* CdBH₅ (C2/c, monoclinic): HSE06+BSE binding energy of the lowest direct exciton 0.643 eV, refractive index at 589 nm with excitons 2.059
* monoclinic SrBiO₃, (010) plane strained biaxially by +3%: r²SCAN onset of strong absorption (10 per μm) 1.369 eV, reflectance at 589 nm 10.74 %, refractive index at 589 nm 1.777, extinction coefficient at 589 nm 0.501, refractive index at 193 nm 1.937, extinction coefficient at 193 nm 1.416
* SnSi₄ (I4̄m2, tetragonal), (001) plane strained biaxially by +2%: PET-MAD-S 1.6 (machine-learned potential) volume 23 Å³ per atom
* MgNi2Al (P63/mmc): HSE density of states within about 0.2 eV of the Fermi level 0.389 states/eV per atom, shear modulus (Hill average) 46.43 GPa, Young's modulus (Hill average) 120.8 GPa, energy relative to the P4/mmm structure 123.6 meV/atom, Poisson's ratio (Hill average) 0.301, longitudinal speed of sound in a polycrystal 5.678 km/s